SOGGA run on Au₃BaSi (P4/nmm, no. 129) finished: formation energy per atom = -0.55 eV per atom
MACE-MPA-0 (machine-learned potential) run on AlInSe₂ (I4/mcm, no. 140) finished: formation energy per atom = -0.70 eV per atom